## NbRh2Zn(100) surface in I4/mmm, film thickness 6.1 Å
HISS results
calculated band gap: 0.0 eV

## CdS in R3m, Vac_S^0 (site 5 of 5), supercell of 40 atoms
GGA-PBEsol results
calculated widest gap near the Fermi level: 1.279 eV
calculated gap between filled and empty levels: 1.279 eV
experiment: undoped CdS (hexagonal, P63mc): band gap 2.42 eV

## Fe2Co3 in P-6m2
HSE results
density of states within about 0.4 eV of the Fermi level: 0.455 states/eV per atom
spin polarisation near the Fermi level: -52.40 %
largest spin moment on one atom: 3.245 μB

## LiVTiSe4 in Cm
HSE results
density of states within about 0.2 eV of the Fermi level: 0.057 states/eV per atom
spin polarisation near the Fermi level: 53.66 %
largest spin moment on one atom: 1.818 μB